AgCu3Mg2 in R-3m, no. 166 | DFT-PBE | average DOS within approximately ±0.2 eV of the Fermi level 0.408 states/eV per atom